Simulation summary

crystal; symmetry; case; method; remark; result
monoclinic Sn2Mo2S5Se3; Cm; 2D sheet, layer count 2; TM; -; calculated smallest direct gap 0.277 eV
monoclinic LaAuO3; P21/m; neutral copper in an interstitial position (Cu_i), 30-atom simulation cell; DFT-PBEsol; -; "net spin moment of the cell 1 μB; largest spin moment on one atom 0.331 μB"
GaAl4N5; Cm; neutral Ga vacancy, 50-atom cell; DFT-r2SCAN; -; "calculated widest gap near the Fermi level 2.379 eV; calculated gap between filled and empty levels 0.964 eV"
RhZn; -; (110) film, about 10 Å thick; DFT-PBEsol; -; work function 4.96 eV
rhombohedral Hf3Nb3Sn2; R-3; -; DFT-PBEsol; -; density of states within about 0.4 eV of the Fermi level 1.054 states/eV per atom
tetragonal CaNi4Sn2; I4/mcm; platinum incorporated on the nickel sublattice (Pt_Ni), 1 of 16 replaced; HSE03; -; density of states within about 0.4 eV of the Fermi level 0.419 states/eV per atom
diindium pentatelluride(II); -; 2D sheet, layer count 3; HSE06+D3(BJ); -; calculated smallest direct gap 1.513 eV
tetragonal PtSn4(001) surface; P4/nbm; 11.2-Å-thick slab; DFT (LDA); doubtful; density of states within about 0.2 eV of the Fermi level 0.432 states/eV per atom
cubic TaRhCuGa; F-43m; neutral gallium on the rhodium site (Ga_Rh), 32 atoms per supercell, pure elements as reference; WC; doubtful: it includes the strain energy of another functional's geometry; defect formation energy 2.67 eV
Hf3Ge2; P4/mbm; W substituting for Hf (6-fold site), 1 in 18; DFT-r2SCAN; -; density of states within about 0.4 eV of the Fermi level 0.556 states/eV per atom
β-UCdO4; -; neutral oxygen monovacancy (V_O) (3-fold site), 24-atom simulation cell; DD-RSH-CAM; -; "calculated gap between filled and empty levels 3.296 eV; net spin moment of the cell 2 μB; largest spin moment on one atom 0.841 μB"
φ-AgIn2; I4/mcm; -; PET-OMat-S (machine-learned potential); -; "shear modulus (Hill average) 8.68 GPa; Young's modulus (Hill average) 24.60 GPa; elastic constant C11 64.86 GPa; elastic constant C12 41.98 GPa; elastic constant C13 42.58 GPa; elastic constant C33 65.10 GPa"